First-principles data

Pb2ZrO4 (P42/mbc), no spin / r2SCAN+rVV10 / mass per unit volume 7.56 g/cm³ / atomisation energy per atom 5.69 eV atom⁻¹
AgCo3Ru4O12 (Im-3, cubic) / DFT (r2SCAN) / average volume per atom 10.2 A^3/atom
Co3Rh4Pt (R-3m, rhombohedral) / DFT (r2SCAN) / ΔH_f 0.00 eV atom⁻¹
Cd5Se4S (P3m1, trigonal) / DD-RSH-CAM with spin-orbit coupling / computed band-gap energy 1.96 eV